Calculated properties

With DFT (PBEsol), we obtain for ordered Sn0.5Ge0.5S0.5Se0.5 (space group Pmmn) a lattice constant a of 3.977 Å, a lattice constant b of 5.656 Å, a lattice constant c of 7.984 Å, a density of 5.591 g/cm³, a mean distance to the nearest neighbour of 2.756 Å and a shortest distance between two atoms of 2.705 Å.

Calculations on Sr2Au4InSn3 (space group C222) with r2SCAN meta-GGA yield a lattice constant a of 6.587 Å, a lattice constant b of 6.596 Å and a lattice constant c of 11.47 Å.